Computed values

1. BaMgSb2 (P-6m2): r²SCAN+rVV10 heat of formation -0.7 eV per atom